formula  symmetry  system  functional  Curie-Weiss temperature by linear response [K]
NaBa2Cu2O5  Immm  -  r2SCAN linear response  -9
NaFe5O8  Cm  transition: Néel  r2SCAN linear response  -1501